Simulation summary

r2SCAN+rVV10//rev-vdW-DF2 run on the reaction NH2NH* → NH2* + NH* on Ru(10-11) (remark: the same calculation in rev-vdW-DF2 missed its lab check) finished: activation barrier relative to the adsorbed reactant = 0.61 eV
RPBE//rev-vdW-DF2 run on the reaction ZnF* → Zn* + F* on Mo(110) (remark: the saddle is mainly another motion than the bond's breaking) finished: activation barrier relative to the adsorbed reactant = 0.05 eV